DFT results

Q: What does DFT-r2SCAN give for a substitutional Sn impurity at the N site in hexagonal Ta₅N₆ (P6₃/mcm)?
A: The net Bader charge of tin is 1.18 e, the μ(Sn) is 0 μB, the defect relaxation volume is 9.6 Å^3, the shortest Sn-N interatomic distance is 2.22 angstrom and the shortest Sn-Ta interatomic distance is 2.74 angstrom.

Q: What does DFT-r2SCAN give for Sc on Hf's site next to Sn on Hf's site in monoclinic HfO2 (P21/c) (charge -1, atom: Sn with 7 O at 2.03 to 2.41 Å, part of the defect)?
A: The net Bader charge on Sn in the ground state is 2.56 e.

Task: estimate the DFT-r2SCAN result for a substitutional Sn impurity at the Si site in orthorhombic RhSi (Pnma).
Answer: net Bader charge of tin 0.76 e, μ(Sn) 0 μB, defect relaxation volume 9.4 Å^3, shortest Sn-Rh interatomic distance 2.57 angstrom and shortest Sn-Si interatomic distance 2.76 angstrom

Q: What does DFT-r2SCAN give for Sn diffusing by the vacancy mechanism in hexagonal Re (P6₃/mmc) (occupying the Re lattice site, associated with a missing Re atom)?
A: The Bader charge on Sn at the saddle point is 0.33 e, the transition-state tin magnetic moment is 0 μB, the relaxation volume ΔV_rel at the transition state is 1.6 Å^3 and the minimum Sn-Re distance at the transition state is 2.77 angstrom.

Task: estimate the DFT-r2SCAN result for Sn migration by the interstitial mechanism in Nb4N3 (I4/mmm).
Answer: Bader charge on Sn at the saddle point -0.62 e, transition-state tin magnetic moment 0 μB, relaxation volume ΔV_rel at the transition state 29.2 Å^3, minimum Sn-Nb distance at the transition state 2.50 angstrom and minimum Sn-N distance at the transition state 3.01 angstrom

Q: What does DFT-r2SCAN give for an extra Sn atom in amorphous Si4O5N2 (charge +1, mean over cells' lowest sites) (remark: a learned potential made the glass; charge or spin leaves the guest in some cells)?
A: The QB(Sn) is 1.06 e and the total magnetization is 1 μB.

Task: estimate the DFT-r2SCAN result for Sn diffusing by the vacancy mechanism in trigonal V₂N (P-31m) (occupying the V lattice site, associated with a missing V atom).
Answer: Q_Bader(Sn), lowest-energy state -0.42 e, local magnetic moment on Sn in the most stable configuration 0 μB, relaxation volume in the lowest-energy state 7.0 Å^3, shortest Sn-V distance in the lowest-energy state 2.52 angstrom and shortest Sn-N distance in the lowest-energy state 2.81 angstrom

Q: What does DFT-r2SCAN give for a substitutional Sn impurity at the In site adjacent to a substitutional Be impurity at the In site in zinc-blende InP (charge 0, atom: Sn with 4 P at 2.53 to 2.55 Å, part of the defect)?
A: The net Bader charge on Sn in the ground state is 1.00 e.

Task: estimate the DFT-r2SCAN result for a substitutional Sn impurity at the N site in hexagonal NbN (P-6m2).
Answer: net Bader charge of tin -0.52 e, μ(Sn) 0 μB, defect relaxation volume 20.8 Å^3, shortest Sn-Nb interatomic distance 2.45 angstrom and shortest Sn-N interatomic distance 2.96 angstrom